Calculated properties

Ir2TaScCa, (100) surface slab, roughly 9 angstroms thick
functional: DFT-PBEsol
DOS within ~0.2 eV of E_F: 0.864 states/eV per atom

SrGaP in Pnma, (110) surface, 7.7 Å film
functional: HISS+SOC
remark: doubtful: it includes the strain energy of another functional's geometry
γ_surf: 0.83 J m-2

GaNiTa in No. 189
functional: r2SCAN+rVV10
DOS within ~0.2 eV of E_F: 0.409 states/eV per atom

VLa2AsO8 in No. 119
functional: M11-L
median of the energy distribution of optical transitions: 8.611 eV

Ni8BC3 in No. 89
functional: DFT (LDA)
DOS within ~0.4 eV of E_F: 0.543 states/eV per atom

BiSeI in No. 11, freestanding sheet, thickness of 2 layers
functional: HSE06+D3
cleaving energy: 0.16 J m-2

Ga4ZnSr2Ge3 in No. 115, neutral gallium monovacancy (VGa) (site 3 of 3), 30-atom supercell, elemental reference states
functional: DFT (r2SCAN)
defect formation energy: 0.81 eV

LaAuSTe in R-3m, sheet, 1 layer
functional: rVV10
cleaving energy: 0.40 J m-2

BiAu2Pd2 in No. 127
functional: DFT (LDA)
remark: doubtful: it includes the strain energy of another functional's geometry
E_f: -0.05 eV atom⁻¹

AlGa2N2As in No. 6, neutral aluminum on the gallium site (AlGa) (site 3 of 4), supercell size: 24 atoms
functional: DFT (r2SCAN)
DOS within ~0.4 eV of E_F: 0.065 states/eV per atom

MnTiO4 in No. 13, neutral manganese monovacancy (VMn), supercell size: 24 atoms
functional: BEEF-vdW
remark: not the ground state
cell spin magnetic moment: 5 Bohr magnetons
maximum site-projected spin moment: 2.501 Bohr magnetons

Ni2Fe in No. 189
functional: PBEsol+DMFT
largest screened d-shell local moment in the paramagnetic phase: 2.370 Bohr magnetons
largest unscreened (instantaneous) d-shell local moment: 2.657 Bohr magnetons

alpha-BiLi
functional: vdW-DF-C09
E_f: -0.41 eV atom⁻¹

GaTi3C in No. 12
functional: DFT-PBEsol
θ_D from the mean sound velocity: 577.1 K

Al2Ga3In2P7 in No. 160, thallium dopant on an indium site (TlIn) (site 1 of 2), 25% Tl-doped
functional: DFT (r2SCAN)
computed width of the largest electronic gap close to E_F: 1.093 eV
computed energy of the lowest unoccupied state relative to the highest occupied state: 1.093 eV

M-type TaGdO4
functional: DFT (r2SCAN)
maximum site-projected spin moment: 6.751 Bohr magnetons

Hf2Zr2S5Se3 in P3m1, neutral S interstitial, 36-atom cell, from the pure elements
functional: rVV10
defect formation energy: 1.02 eV

TiPd in P21/m, (010) surface, 13.6 Å film
functional: hybrid DFT (HSE06)
remark: doubtful: it includes the strain energy of another functional's geometry
γ_surf: 1.91 J m-2

MoZrN2 in No. 187, sulfur dopant on a nitrogen site (SN) (next to 3 Mo and 2 Zr), substituted fraction x = 1/16
functional: DFT (r2SCAN)
DOS within ~0.4 eV of E_F: 0.433 states/eV per atom

YCu3Ga2 in P6/mmm, Sn substituting for Ga, 1 in 12
functional: DFT-PBEsol
ΔE_sub: 0.69 eV

AlPdZr2(110) in No. 123, 8.5 Å thick
functional: DFT (LDA)
DOS within ~0.2 eV of E_F: 1.066 states/eV per atom

Ga2CuPdBa(110) in No. 129, 8.7 Å thick
functional: DFT (LDA)
DOS within ~0.2 eV of E_F: 0.545 states/eV per atom

ordered Zr0.5Ti0.5N(001) in No. 141, 6.6 Å thick
functional: hybrid DFT (HSE06)
remark: doubtful: it includes the strain energy of another functional's geometry
γ_surf: 1.42 J m-2

W2S3Te in Cm, sheet, 2 layers
functional: HISS
computed band gap E_g: 1.03 eV

GaCd3 in No. 63
functional: DFT-PBEsol
DOS within ~0.4 eV of E_F: 0.347 states/eV per atom

half-Heusler BiNiSc in No. 216
functional: DFT (r2SCAN)
computed width of the largest electronic gap close to E_F: 0.262 eV
computed energy of the lowest unoccupied state relative to the highest occupied state: 0.262 eV

ordered Cs0.5KNa0.5AuAs in No. 6
functional: hybrid DFT (HSE06)
cell volume per atom: 30.8 Å^3/atom

V5Al2C3 in R-3m, neutral C vacancy (site 1 of 2), 40-atom cell, from the pure elements
functional: r2SCAN+D3(BJ)-ATM
defect formation energy: 2.73 eV

Co(111) in No. 225, 10.0 Å thick
functional: DFT (r2SCAN)
net spin moment: 1.84 μB/atom

Lu2S2Te(010) in No. 71, 7.8 Å thick
functional: SG4
E_vac − E_CBM: 3.42 eV

AuPd5Sr8 in No. 82, silver dopant on a palladium site (AgPd) (site 1 of 2), 20% Ag-doped
functional: DFT (r2SCAN)
a-axis length: 9.522 Å
lattice parameter c: 9.429 Å
⟨d⟩ from the doped site to its 8 NNs: 3.348 Å
change in cell volume per atom: 2.473 %

W3TaS7Te in No. 156, iodine dopant on a sulfur site (IS) (site 4 of 7), substituted fraction x = 1/28
functional: DFT (LDA)
DOS within ~0.4 eV of E_F: 0.295 states/eV per atom